Calculated properties

Q: What does LDA give for Mg5SSe4 in R3m, rhombohedral?
A: The m_e* is 0.18 m₀.

Q: What does WC give for Na3Li2F5 in R-3m (+4.5% uniaxial strain along [0001])?
A: The m_e* is 0.67 m₀.

Task: estimate the PBE result for ZnPbS2 in P-6m2 (remark: doubtful).
Answer: m_e* 0.24 m₀

Q: What does PBEsol give for Sc2InGaO6 in R3, rhombohedral (ε_biax = +0.5% in the (0001) plane)?
A: The m_e* is 0.42 m₀.